- tetragonal Na3PS4 (P-421c): BLYP (remark: the highest polar mode's) TO phonon frequency at Γ 512 cm^-1
- ZnCr2O4 (Fd-3m, no. 227): HSE06+D3 (remark: the highest polar mode's) TO phonon frequency at Γ 630 cm^-1
- rock salt NaCl (Fm-3m, no. 225): r²SCANh TO phonon frequency at Γ 173 cm^-1; vs experiment: zone-centre TO phonon 166.5 cm⁻¹ (NaCl type, infrared absorption)
- B2 TlCl: BEEF-vdW TO phonon frequency at Γ 23.0 cm^-1; vs experiment: zone-centre TO phonon 63.7 cm⁻¹ (single crystal, 298 K)
- NaCl-type AgF: r2SCAN TO phonon frequency at Γ 192 cm^-1; vs experiment: zone-centre TO phonon 5.1 THz (NaCl structure)
- cubic ZnS: PET-MAD, harmonic, on a structure that the potential relaxed and DFT didn't TO phonon frequency at Γ 277 cm^-1; vs experiment: zone-centre TO phonon 274 cm⁻¹ (zincblende, 298 K, Raman scattering)
- trippkeite CuAs2O4: revPBE+D3 (remark: the highest polar mode's) TO phonon frequency at Γ 712 cm^-1